Calculated properties

Al2In2S5O (space group C2), +1% uniaxial strain parallel to [100] by DFT-PBE => calculated smallest direct gap 0.738 eV
ordered Ta0.5Nb0.5Co2 (space group P-6m2), NSP calculation by revPBE (remark: doubtful: it includes the strain energy of another functional's geometry) => energy relative to the ferromagnetic start 2.85 meV per Co atom
ZrW5N6 (space group C2/m) by PET-OMat-S (machine-learned potential) => volume 11.1 Å³/atom
ZnSiN2 (space group R-3m) by vdW-DF2 => lowest optical phonon at the zone centre (negative if imaginary) -57.35 cm⁻¹